{"formula": "monoclinic CsU2(PO4)3", "sg": "P21/c, No. 14", "xc": "r²SCAN+U", "ΔE_f [eV/atom]": -2.99}
{"formula": "orthorhombic La3Fe", "sg": "Pnma, No. 62", "xc": "r2SCAN", "ΔE_f [eV/atom]": 0.15}
{"formula": "hexagonal La3Rh2PtIn3", "sg": "P-62m, No. 189", "xc": "r2SCAN", "ΔE_f [eV/atom]": -0.90}
{"formula": "tetragonal CrRh6Ir", "sg": "P4/mmm, No. 123", "xc": "r2SCAN", "ΔE_f [eV/atom]": -0.07}
{"formula": "tetragonal CaYS2", "sg": "P4/mmm, No. 123", "xc": "r2SCAN", "ΔE_f [eV/atom]": -2.35}
{"formula": "Mg2Pt2Zn3", "sg": "C2/m", "xc": "r2SCAN", "ΔE_f [eV/atom]": -0.57}
{"formula": "orthorhombic TaNb14W", "sg": "Cmmm, No. 65", "xc": "r2SCAN", "ΔE_f [eV/atom]": 0.00}
{"formula": "CrFeB", "sg": "C2/m", "xc": "r2SCAN", "ΔE_f [eV/atom]": -0.18}
{"formula": "rhombohedral Cs6PaO6", "sg": "R-3, No. 148", "xc": "r²SCAN+rVV10", "ΔE_f [eV/atom]": -2.10}
{"formula": "KIn3", "sg": "Cmcm", "xc": "r2SCAN", "ΔE_f [eV/atom]": -0.23}
{"formula": "tetragonal Fe4NiPt5", "sg": "P4/mmm, No. 123", "xc": "r2SCAN", "ΔE_f [eV/atom]": -0.30}
{"formula": "orthorhombic Sr2Pd6BiP", "sg": "Pmmn, No. 59", "xc": "r2SCAN", "ΔE_f [eV/atom]": -0.68}